## amorphous InGaZnO₄ generated with a cooling rate of 270 K/ps, O atom (neighbours Zn at 1.91 Å (which has 4 O), Ga at 1.97 Å (5 O), In at 2.10 Å (5 O); 3.74 Å from the defect) at an O vacancy holding one H (charge -1; as H on metal; the missing O was bonded to 2 In and 2 Ga; nearest metals Ga at 2.1 Å, In at 2.4 Å, Ga at 2.4 Å, In at 2.8 Å and In at 3.2 Å)
LAK ΔSCF on r²SCAN geometries results
remark: not checked against measurements; a learned potential made the glass; it may ionize in a larger cell; metals trap two of the electrons, and in HSE06 such forms are almost never as stable as charge +1; includes a lasting rearrangement of the glass; without the cell's charged background, about 0.2 eV higher per unit of positive charge
O 1s core-level shift (CLS) from the mean O binding energy in the pristine film: -0.61 eV